Computed values

Fe2PtPd (Cmmm, No. 65) was studied in MS0, where its density of states within about 0.2 eV of the Fermi level equals 0.607 states/eV per atom, its mean Fermi velocity equals 4.625 10⁵ m/s, its spin polarisation near the Fermi level equals -44.50 % and its largest spin moment on one atom equals 3.161 μB. Within LDA, Ti2CGe (R3m, No. 160) is found to have a density of states within about 0.2 eV of the Fermi level of 0.468 states/eV per atom and a mean Fermi velocity of 4.273 10⁵ m/s. Pt4NbV3 (I4/mmm, No. 139) was studied in HSEsol, where its density of states within about 0.2 eV of the Fermi level equals 0.474 states/eV per atom. HfIr2 (Cmmm) was studied in r²SCAN+rVV10, where its density of states within about 0.2 eV of the Fermi level equals 0.551 states/eV per atom. rock-salt GaTe (Fm-3m) was studied in HSE06, where its density of states within about 0.2 eV of the Fermi level equals 0.400 states/eV per atom and its mean Fermi velocity equals 11.37 10⁵ m/s. HfAg5 (P4/mmm, No. 123) (biaxial ε∥ = -1%, (001) plane) was studied in optB88-vdW, where its density of states within about 0.2 eV of the Fermi level equals 0.532 states/eV per atom, its energy relative to the unstrained cell equals 0.830 meV/atom and its mean in-plane stress, positive in tension equals -0.906 GPa. Within HSE06, MnP-type PdSi (Pnma, No. 62) (biaxial ε∥ = -2%, (001) plane) is found to have a density of states within about 0.2 eV of the Fermi level of 0.223 states/eV per atom, an energy relative to the unstrained cell of 8.640 meV/atom and a mean in-plane stress, positive in tension of -4.686 GPa. LaPd2Al (P63/mmc, No. 194) was studied in r²SCAN, where its density of states within about 0.2 eV of the Fermi level equals 0.525 states/eV per atom. Pb2CuO4 (I4/mmm, No. 139) was studied in WC, where its density of states within about 0.2 eV of the Fermi level equals 0.414 states/eV per atom. NiPtAl2 (P4/mmm, No. 123) (uniaxial [001] strain of -0.8%) was studied in PBEsol, where its density of states within about 0.2 eV of the Fermi level equals 0.407 states/eV per atom and its mean Fermi velocity equals 6.740 10⁵ m/s. Within PBEsol+U, Zr3MnO (Pm-3m) (-3% uniaxial strain along [110], other dimensions held) is found to have a density of states within about 0.2 eV of the Fermi level of 0.923 states/eV per atom, a spin polarisation near the Fermi level of -31.04 % and a largest spin moment on one atom of 4.253 μB. AlB2 (P6/mmm, No. 191) (uniaxial [0001] strain of +1%) was studied in rSCAN, where its density of states within about 0.2 eV of the Fermi level equals 0.118 states/eV per atom.